Simulation summary

Compound	Symmetry	Functional	Result
Sc3Al2B2	Cmmm, orthorhombic	r2SCAN	elastic constant (C44) 124 GPa; elastic constant (C55) 134 GPa; elastic constant (C66) 122 GPa
La2Ir4InSb3	P-4m2, tetragonal	r2SCAN	elastic constant (C11) 184 GPa; elastic constant (C12) 96.8 GPa; elastic constant (C13) 132 GPa; elastic constant (C33) 196 GPa; elastic constant (C44) 47.2 GPa; elastic constant (C66) 41.0 GPa
Zr2Zn3Al3	Pmmm, orthorhombic	r2SCAN	elastic constant (C11) 213 GPa; elastic constant (C12) 59.8 GPa; elastic constant (C13) 59.7 GPa; elastic constant (C22) 212 GPa; elastic constant (C23) 63.1 GPa; elastic constant (C33) 207 GPa
SrTiGeO5	P21/c	r2SCAN	elastic constant (C44) 25.0 GPa; elastic constant (C55) 75.5 GPa; elastic constant (C66) 57.5 GPa; elastic constant (C15) 52.3 GPa; elastic constant (C25) 11.8 GPa; elastic constant (C35) 3.3 GPa